First-principles data

Crystal  Symmetry  Case  Method  Distance from P to each of its 3rd to 4th closest Al neighbors [Å]  P–Al bond-stretching force constant k (3rd–4th closest Al atoms) [eV/Å²]
α-Al2O3  R-3c  interstitial P, charge -1  PBEsol  2.22  11.8